First-principles data

[DFT (PBEsol)] Pd2Si (P31m, No. 157), Al-on-Si substitution (site 2 of 2), substituted fraction x = 1/9: ΔE_sub = 0.2 eV
[DFT-LDA] WMoSeSTe2 (P3m1), Cl substituting for Se, 1 in 4 (remark: doubtful: it includes the strain energy of another functional's geometry): ΔE_sub = 0.2 eV
[DFT-LDA] TiMoN2 (P-6m2, No. 187), C-on-N substitution, substituted fraction x = 1/18: ΔE_sub = 2.0 eV
[DFT (r2SCAN)] In4AlN2Sb3 (Cm), Ge substituting for Sb (next to 4 In), 1 in 9 (remark: doubtful: it includes the strain energy of another functional's geometry): ΔE_sub = 0.3 eV
[MACE-MPA-0 (machine-learned potential)] MgPtO2 (R-3m, No. 166), Li-on-Pt substitution, substituted fraction x = 1/7: ΔE_sub = -0.6 eV
[BLYP+D3] BiSbSeTe2, Si-on-Sb substitution in a sheet, substituted fraction x = 1/4 (remark: doubtful: it includes the strain energy of another functional's geometry): ΔE_sub = 1.2 eV
[DFT (r2SCAN)] WMoTe4 (P21/m), Bi substituting for W, 1 in 4 (remark: doubtful: it includes the strain energy of another functional's geometry): ΔE_sub = 2.3 eV
[DFT (PBE)] CaPd5 (P6/mmm, No. 191), Sr-on-Ca substitution, substituted fraction x = 1/6 (remark: doubtful: it includes the strain energy of another functional's geometry): ΔE_sub = 0.1 eV
[DFT (PBE)] ordered In0.25Ga0.75P0.25As0.75 (Pm, No. 6), Te-on-As substitution (next to 2 Ga and 2 In), substituted fraction x = 1/12 (remark: doubtful: it includes the strain energy of another functional's geometry): ΔE_sub = 0.7 eV
[DFT (r2SCAN)] GeFe2O4 (Fd-3m), Ga substituting for Ge, 1 in 4 (remark: doubtful: it includes the strain energy of another functional's geometry): ΔE_sub = -1.5 eV
[DFT (PBEsol)] layered hexagonal AlN, Mg-on-Al substitution, substituted fraction x = 1/16: ΔE_sub = 2.5 eV
[PET-OMat-S+D3(BJ) (machine-learned potential)] Na3As-type Na3Sb, Sr-on-Na substitution (11-fold site), substituted fraction x = 1/18: ΔE_sub = -0.4 eV